monoclinic ZrO2, hafnium–nitrogen complex (Hf_Zr–N_O), charge 0, spin 1/2, on the O site with 3 Zr at a mean 2.09 Å, about C1 symmetry, nucleus: O with 3 Zr at 2.05 to 2.15 Å, 2.83 Å from the atom with the most spin by r²SCAN on HSE06 geometries (remark: this charge is never the stable one; in a test radical the isotropic part was over 25% off the all-electron value) => isotropic hyperfine parameter a for ¹⁷O -7.12 MHz, A_dip(¹⁷O) (A∥ = A_iso + 2A_dip) -4.83 MHz
ZrHfO4 [Pc], nitrogen–yttrium complex (N_O–Y_Zr), polar orthorhombic phase, Hf and Zr in alternate (001) planes, charge +3, spin 1/2, on the O site with 1 Hf and 2 Zr at a mean 2.11 Å, about C1 symmetry, nucleus: O with 1 N at 1.35 Å, 1 Zr at 2.24 Å, 1 Hf at 2.30 Å and 1 Y at 2.45 Å, 1.35 Å from the atom with the most spin by DD-PBE0 on HSE06 geometries => isotropic hyperfine parameter a for ¹⁷O -15.4 MHz, A_dip(¹⁷O) (A∥ = A_iso + 2A_dip) -24.4 MHz, oxygen-17 quadrupole coupling constant (QCC) -12.2 MHz, spin density integrated over the atom's Voronoi cell 0.131 electrons
HfSiO4 [I41/amd], silicon–vacancy complex (Si_Hf–Vac_O), charge -1, spin 1/2, about C1 symmetry, nucleus: O with 2 Si at 1.66 to 1.74 Å and 1 Hf at 2.30 Å, 1.74 Å from the atom with the most spin by PBEsol on HSE06 geometries => isotropic hyperfine parameter a for ¹⁷O -56.4 MHz, A_dip(¹⁷O) (A∥ = A_iso + 2A_dip) -6.82 MHz, oxygen-17 quadrupole coupling constant (QCC) -4.74 MHz, spin density integrated over the atom's Voronoi cell 0.043 electrons
monoclinic HfO2 [P21/c], Ti on Hf's site next to interstitial Li, charge -1, spin 1, about C1 symmetry, nucleus: O with 2 Hf at 2.00 to 2.02 Å and 1 Ti at 2.09 Å, 2.09 Å from the atom with the most spin by hybrid DFT (HSE06) => isotropic hyperfine parameter a for ¹⁷O 1.53 MHz, A_dip(¹⁷O) (A∥ = A_iso + 2A_dip) -0.75 MHz, oxygen-17 quadrupole coupling constant (QCC) -0.72 MHz, EFG asymmetry (V_xx − V_yy)/V_zz 0.27, spin density integrated over the atom's Voronoi cell 0.022 electrons, p-orbital spin population in the atom's PAW sphere -0.003 electrons
α-Al2O3 [R-3c], silver substitutional on aluminum (Ag_Al), charge -1, spin 1/2, about C1 symmetry, nucleus: O with 3 Al at 1.77 to 1.89 Å and 1 Ag at 2.10 Å, 2.1 Å from the atom with the most spin by DD-PBE0 on HSE06 geometries => isotropic hyperfine parameter a for ¹⁷O -7.96 MHz, A_dip(¹⁷O) (A∥ = A_iso + 2A_dip) -5.08 MHz, oxygen-17 quadrupole coupling constant (QCC) 2.09 MHz, spin density integrated over the atom's Voronoi cell 0.022 electrons
rock-salt MgO, lithium–nitrogen complex (Li_Mg–N_O), charge +3, spin 1/2, about Cs symmetry, nucleus: O with 1 N at 1.36 Å and 4 Mg at 2.13 to 2.41 Å, 1.36 Å from the atom with the most spin, mean of 2 alike by r²SCAN on HSE06 geometries (remark: in a test radical the isotropic part was over 25% off the all-electron value) => isotropic hyperfine parameter a for ¹⁷O -26.9 MHz, A_dip(¹⁷O) (A∥ = A_iso + 2A_dip) -29.5 MHz
alpha-quartz SiO2, iridium substitutional on silicon (Ir_Si), charge -2, spin 1/2, about C1 symmetry, nucleus: O with 1 Si at 1.58 Å and 1 Ir at 1.99 Å, 1.99 Å from the atom with the most spin by hybrid DFT (HSE06) => isotropic hyperfine parameter a for ¹⁷O 2.19 MHz, A_dip(¹⁷O) (A∥ = A_iso + 2A_dip) -13.5 MHz, oxygen-17 quadrupole coupling constant (QCC) 5.09 MHz, EFG asymmetry (V_xx − V_yy)/V_zz 0.57, spin density integrated over the atom's Voronoi cell 0.078 electrons, p-orbital spin population in the atom's PAW sphere 0.051 electrons
beta-Ga2O3, titanium–zinc complex (Ti_Ga–Zn_Ga), charge +1, spin 1/2, on the Ga site with 4 O at a mean 1.84 Å and the Ga site with 6 O at a mean 2.00 Å, about C1 symmetry, nucleus: O with 3 Ga at 1.87 to 2.01 Å, 2.43 Å from the atom with the most spin by PBEsol on HSE06 geometries => isotropic hyperfine parameter a for ¹⁷O -30.1 MHz, A_dip(¹⁷O) (A∥ = A_iso + 2A_dip) -38.3 MHz, oxygen-17 quadrupole coupling constant (QCC) 1.31 MHz, spin density integrated over the atom's Voronoi cell 0.241 electrons
cubic Y2O3 [Ia-3], calcium–silicon complex (Ca_Y–Si_Y), charge -1, spin 1/2, on the Y site with 6 O at a mean 2.28 Å and the Y site with 6 O at a mean 2.28 Å, about C1 symmetry, nucleus: O with 1 Si at 1.66 Å and 3 Y at 2.52 to 2.68 Å, 2.66 Å from the atom with the most spin by DD-PBE0 on HSE06 geometries (remark: this charge is never the stable one) => isotropic hyperfine parameter a for ¹⁷O -33.9 MHz, A_dip(¹⁷O) (A∥ = A_iso + 2A_dip) -1.92 MHz, oxygen-17 quadrupole coupling constant (QCC) -4.02 MHz, spin density integrated over the atom's Voronoi cell 0.051 electrons
wurtzite ZnO, tellurium substitutional on oxygen (Te_O), charge +1, spin 1/2, about C1 symmetry, nucleus: O with 4 Zn at 1.95 to 1.99 Å, 3.42 Å from the atom with the most spin by DD-PBE0 on HSE06 geometries => isotropic hyperfine parameter a for ¹⁷O -11.6 MHz, A_dip(¹⁷O) (A∥ = A_iso + 2A_dip) -5.82 MHz, oxygen-17 quadrupole coupling constant (QCC) -1.07 MHz, spin density integrated over the atom's Voronoi cell 0.036 electrons
alpha-quartz GeO2 [P3121], Ti on Ge's site, charge +1, spin 1/2, about C1 symmetry, nucleus: O with 1 Ge at 1.85 Å and 1 Ti at 1.99 Å, with the most spin by hybrid DFT (HSE06) (remark: a lower, rearranged state exists) => isotropic hyperfine parameter a for ¹⁷O -48.7 MHz, A_dip(¹⁷O) (A∥ = A_iso + 2A_dip) -130 MHz, oxygen-17 quadrupole coupling constant (QCC) -13.7 MHz, EFG asymmetry (V_xx − V_yy)/V_zz 0.63, spin density integrated over the atom's Voronoi cell 0.882 electrons, net s-electron spin within the atom's projector augmented-wave sphere 0.013 electrons
anatase (TiO2), bismuth substitutional on titanium (Bi_Ti), charge 0, spin 1/2, about D2d symmetry, nucleus: O with 2 Ti at 1.89 to 1.96 Å and 1 Bi at 2.11 Å, 2.11 Å from the atom with the most spin, mean of 4 alike by DD-PBE0 on HSE06 geometries (remark: this charge is never the stable one) => isotropic hyperfine parameter a for ¹⁷O -55.8 MHz, A_dip(¹⁷O) (A∥ = A_iso + 2A_dip) -12.8 MHz, oxygen-17 quadrupole coupling constant (QCC) -3.47 MHz, spin density integrated over the atom's Voronoi cell 0.079 electrons
c-In2O3, chromium substitutional on indium (Cr_In), charge +2, spin 1/2, on the In site with 6 O at a mean 2.19 Å, about C2 symmetry, nucleus: O with 1 Cr at 1.82 Å and 3 In at 2.32 to 2.36 Å, 1.82 Å from the atom with the most spin, mean of 2 alike by hybrid DFT (HSE06) => isotropic hyperfine parameter a for ¹⁷O -0.10 MHz, A_dip(¹⁷O) (A∥ = A_iso + 2A_dip) -8.94 MHz, spin density integrated over the atom's Voronoi cell 0.015 electrons, p-orbital spin population in the atom's PAW sphere 0.003 electrons
A-type La2O3, yttrium–oxygen complex (Y_La–O_i), charge -1, spin 1/2, about Cs symmetry, nucleus: O with 4 La at 2.28 to 2.44 Å and 1 O at 2.51 Å, 2.51 Å from the atom with the most spin by r²SCAN on HSE06 geometries (remark: this charge is never the stable one; in a test radical the isotropic part was over 25% off the all-electron value) => isotropic hyperfine parameter a for ¹⁷O -7.84 MHz, A_dip(¹⁷O) (A∥ = A_iso + 2A_dip) -5.22 MHz